First-principles data

Compound, Case, Functional, Remark, Segregation energy from its most stable site in bulk Al3Sc (negative if bound) (mean per solute atom) [eV]
F at the asymmetric 35.4° grain boundary (1 -4 1)/(-11 -4 5) (Σ27) in L12 Al3Sc, "energetically lowest configuration sampled, 1.88 solute atoms per square nanometre", r2SCAN, not checked against measurements; the solute changed the boundary's structure, -2.06